DFT results

Q: What does SCAN0 give for Ba1 S4 Sr3 Te4 Zr2 in Amm2 (remark: doubtful: it includes the strain energy of another functional's geometry)?
A: The energy of mixing from Ba2ZrS2Te2 and Sr2ZrS2Te2 in the I4/mmm structure is 2.893 meV/atom.